crystal & space group & system & theory & result \\
\hline
TaAg2 & P6422 & - & r²SCAN & formation energy 0.59 eV/atom \\
AgTe2O5 & C2/c & -0.8% biaxial strain in the (001) plane & r2SCAN+D3(BJ) & calculated band gap 0.00 eV \\